Calculated properties

Compound & Space group & System & Method & Remark & Result \\
\hline
cubic Mn2FeAl & F-43m & - & DFT-PBEsol & doubtful & density of states within about 0.4 eV of the Fermi level 1.030 states/eV per atom; spin polarisation near the Fermi level 76.56 % \\
cubic Sr2TiOsO6 & Fm-3m & neutral Os-site vacancy, simulation box of 40 atoms & HSE03 & doubtful: the run may have ended in a false, metastable or unconverged electronic or spin state & density of states within about 0.4 eV of the Fermi level 0.310 states/eV per atom \\
trigonal Ag2Zn7 & P-31m & neutral Ag-site vacancy, simulation box of 27 atoms & DFT-r2SCAN & - & density of states within about 0.4 eV of the Fermi level 0.290 states/eV per atom \\
tetragonal Zr5NbCN5 & P4/mmm & Sb on the Nb site, 1 out of 4 & DFT-PBEsol & - & density of states within about 0.4 eV of the Fermi level 0.295 states/eV per atom \\